With DFT-PBEsol, we obtain for diffusion of the O_N-V_N complex in theta-TaN (space group No. 187) (path: the lowest for long-range travel within one plane) (remark: a rival form or path lies close; not checked against measurements) an Em(ΔV/V0 = -1.5%, hydrostatic strain) of 3.666 eV, an Em(ΔV/V0 = +1.5%, hydrostatic strain) of 3.505 eV, a migration barrier Em (ε_biaxial = -2%, (001) plane) of 3.773 eV, a migration barrier Em (ε_biaxial = +2%, (001) plane) of 3.365 eV, a migration energy at -1% strain under uniaxial stress along [100], most favorable orientation of 3.540 eV and a migration energy at +1% strain under uniaxial stress along [100], most favorable orientation of 3.513 eV.

With DFT-r2SCAN, we obtain for F migration by the vacancy mechanism in β-Ga2O3 (space group C2/m) (path: the lowest for long-range travel along one line, on O's site, paired with a vacancy of O, charge +1) (remark: a rival form or path lies close; not checked against measurements) an Em(ΔV/V0 = -1.5%, hydrostatic strain) of 3.412 eV, an Em(ΔV/V0 = +1.5%, hydrostatic strain) of 3.259 eV, a migration barrier Em (ε_biaxial = -2%, (001) plane) of 3.595 eV, a migration barrier Em (ε_biaxial = +2%, (001) plane) of 3.074 eV, an Em under [100] uniaxial stress at -1% strain of 3.235 eV and an Em under [100] uniaxial stress at +1% strain of 3.450 eV.

With DFT-PBEsol, we obtain for vacancy-mediated vanadium diffusion on the titanium sublattice in C54-TiSi2 (path: the lowest for long-range travel along one line) (remark: a rival form or path lies close; not checked against measurements) an Em(ΔV/V0 = -1.5%, hydrostatic strain) of 4.538 eV, an Em(ΔV/V0 = +1.5%, hydrostatic strain) of 4.259 eV, a migration barrier Em (ε_biaxial = -2%, (001) plane) of 4.655 eV, a migration barrier Em (ε_biaxial = +2%, (001) plane) of 4.066 eV, an Em under [100] uniaxial stress at -1% strain of 4.457 eV and an Em under [100] uniaxial stress at +1% strain of 4.332 eV.

With DFT-r2SCAN, we obtain for germanium interstitial migration in bixbyite Y2O3 (path: the lowest for long-range travel, charge 0) (remark: a rival form or path lies close; not checked against measurements) an Em(ΔV/V0 = -1.5%, hydrostatic strain) of 0.851 eV, an Em(ΔV/V0 = +1.5%, hydrostatic strain) of 0.814 eV, a diffusion barrier with -2% equibiaxial strain applied in the (001) plane (most favourable orientation) of 0.761 eV, a migration energy at -1% strain under uniaxial stress along [110], most favorable orientation of 0.819 eV and a migration energy at +1% strain under uniaxial stress along [110], most favorable orientation of 0.825 eV.

With DFT-r2SCAN, we obtain for diffusion of the Ga_Si-V_Si complex in 4H-SiC (path: the lowest for long-range travel within one plane, charge -1) (remark: a rival form or path lies close; the pair may not be bound; the supercell may bias an open shell's anisotropy; not checked against measurements) an Em(ΔV/V0 = -1.5%, hydrostatic strain) of 5.041 eV, an Em(ΔV/V0 = +1.5%, hydrostatic strain) of 4.582 eV, a migration barrier Em (ε_biaxial = -2%, (001) plane) of 5.479 eV, a migration barrier Em (ε_biaxial = +2%, (001) plane) of 4.278 eV, a migration energy at -1% strain under uniaxial stress along [100], most favorable orientation of 4.974 eV and a migration energy at +1% strain under uniaxial stress along [100], most favorable orientation of 4.716 eV.

Calculations on manganese interstitial migration in wurtzite ZnO (path: the lowest for long-range travel, charge +2) with DFT-r2SCAN (remark: a rival form or path lies close; the supercell may bias an open shell's anisotropy; not checked against measurements) yield an Em(ΔV/V0 = -1.5%, hydrostatic strain) of 0.593 eV, an Em(ΔV/V0 = +1.5%, hydrostatic strain) of 0.550 eV, a migration barrier Em (ε_biaxial = -2%, (001) plane) of 0.587 eV, a migration barrier Em (ε_biaxial = +2%, (001) plane) of 0.539 eV, a migration energy at -1% strain under uniaxial stress along [100], most favorable orientation of 0.564 eV and a migration energy at +1% strain under uniaxial stress along [100], most favorable orientation of 0.540 eV.

With DFT-r2SCAN, we obtain for zinc interstitial migration in zinc blende SiGe (an ordered alloy, path: the lowest for long-range travel, charge +2) (remark: a rival form or path lies close; not checked against measurements) an Em(ΔV/V0 = -1.5%, hydrostatic strain) of 0.348 eV, an Em(ΔV/V0 = +1.5%, hydrostatic strain) of 0.291 eV, a diffusion barrier with -2% equibiaxial strain applied in the (001) plane (most favourable orientation) of 0.376 eV, a diffusion barrier with +2% equibiaxial strain applied in the (001) plane (most favourable orientation) of 0.277 eV, a migration energy at -1% strain under uniaxial stress along [110], most favorable orientation of 0.326 eV and a migration energy at +1% strain under uniaxial stress along [110], most favorable orientation of 0.303 eV.

With DFT-r2SCAN, we obtain for chromium interstitial migration in baddeleyite (ZrO2) (path: the lowest for long-range travel along one line, charge +3) (remark: a rival form or path lies close; the supercell may bias an open shell's anisotropy; a doubtful electronic state; it may have changed its form; not checked against measurements) an Em(ΔV/V0 = -1.5%, hydrostatic strain) of 2.365 eV and a migration barrier Em (ε_biaxial = -2%, (001) plane) of 2.501 eV.